{"compound": "Ni13Pd2", "space_group": "P-1", "method": "hybrid DFT (HSE06)", "theoretical band-gap energy [eV]": 0.0}
{"compound": "Rb3TlO3", "space_group": "P21/c", "method": "DFT (r2SCAN)", "number of 4p electrons per rubidium atom in filled states": 5.9, "mean energy of the filled rubidium 4p states measured from the valence band edge [eV]": -9.99, "number of 6s electrons per thallium atom in filled states": 1.0, "mean energy of the filled thallium 6s states measured from the valence band edge [eV]": -4.48, "number of 6p electrons per thallium atom in filled states": 0.9, "mean energy of the filled thallium 6p states measured from the valence band edge [eV]": -1.85}
{"compound": "AsKO₈P₂", "space_group": "P-3, #147", "method": "DFT (r2SCAN)", "energy spacing of the two uppermost valence bands [eV]": 0.00}
{"compound": "BiO₆RuSr₂", "space_group": "C2/m, #12", "method": "DFT (r2SCAN)", "size of the spin moment per ruthenium atom with spin-orbit interaction included [Bohr magnetons]": 1.59}